Computed values

rhombohedral ordered Cd0.8Mg0.2S0.8Se0.2 (space group R3m)
functional: r2SCAN+SOC
remark: doubtful: it includes the strain energy of another functional's geometry
formation energy from the elements: -1.0 eV per atom

trigonal ordered PtSSe0.5Te0.5 (space group P3m1)
functional: r2SCAN+rVV10
average DOS within approximately ±0.2 eV of the Fermi level: 0.184 states/eV per atom

Ta2NbW3 (space group Cmmm)
functional: PBEsol
min. optical phonon freq. at Γ (imag. as negative): 55.91 1/cm
electron-phonon coupling parameter: 0.397
electron mean free path (EMFP) at 300 K: 11.90 nm

rhombohedral Zr-Mn-Co-Cu compound ZrMnCo3Cu (space group R3m)
functional: PBEsol
formation energy referenced to the F-43m phases of ZrCo4Cu and ZrMn4Cu: -17.70 meV per atom
Hill-averaged Poisson ratio: 0.297
polycrystalline longitudinal elastic wave velocity vl: 5.803 km s⁻¹
transverse sound velocity vt of the polycrystalline aggregate: 3.120 km s⁻¹
ΘD (elastic): 447.9 K